the reaction AlH(N(CH3)2)2* → AlH(N(CH3)2)* + N(CH3)2* on Al-terminated Ni2Al3(10-11) was studied in rev-vdW-DF2, where its length of the breaking Al-N bond in the transition state equals 2.89 Å, its imaginary frequency of the transition state (magnitude, rigid slab) equals 104 1/cm, its net QTAIM charge on the adsorbate in the transition state equals -1.23 e and its ΔE_ZPE‡ for the forward reaction equals -0.07 eV.
Within HSE06, a W_In-V_Zn pair in monoclinic InGaZnO4 (space group P2/m, No. 10) (Ga and Zn ordered in rows, charge 0, spin 1/2, on the In site with 6 O at a mean 2.19 Å, about C1 symmetry, nucleus: In with 6 O at 2.15 to 2.23 Å, 3.34 Å from the atom with the most spin) (remark: sensitive to the k-mesh; the isotropic part lacks core polarization) is found to have a principal ¹¹⁵In hyperfine coupling constant of smallest magnitude of 405 MHz, a ¹¹⁵In A-tensor principal component (middle in magnitude) of 406 MHz and a largest-magnitude principal component of the indium-115 hyperfine interaction of 420 MHz.